{"formula": "tetragonal LaPtInGa2", "sg": "P4/nmm", "case": "neutral Pt on the La site, vs. pure elements, 30 atoms/cell", "xc": "r²SCAN", "ΔEf [eV]": 4.08}
{"formula": "rhombohedral Rb4SeTe(11-20)", "sg": "R-3m", "case": "8.7 Å thick layer", "xc": "HSE", "computed minimum vertical band gap [eV]": 2.161}
{"formula": "BaGeN2", "sg": "I-42d", "xc": "r²SCAN", "strong optical absorption onset E_onset at 10 μm⁻¹ [eV]": 3.624, "optical reflectance for 589 nm light [%]": 19.25, "real refractive index (589 nm)": 2.564, "extinction coefficient k at 589 nm": 0.000, "real refractive index (193 nm)": 2.341, "extinction coefficient k at 193 nm": 1.392}
{"formula": "tetragonal Sc4HfTiNb2Ge4", "sg": "I-42m", "xc": "r²SCAN", "mass per unit volume [g/cm3]": 6.342, "avg. NN distance rNN [angstrom]": 2.800, "cell length a [angstrom]": 5.590, "c-axis lattice parameter [angstrom]": 14.79, "average distance between Ti and its 8 nearest neighbours [angstrom]": 2.786, "average distance between Hf and its 8 nearest neighbours [angstrom]": 2.807}